Task: estimate the PBEsol result for CaMgPt3O8 (R3m) (remark: doubtful: it includes the strain energy of another functional's geometry).
Answer: formation energy -1.43 eV per atom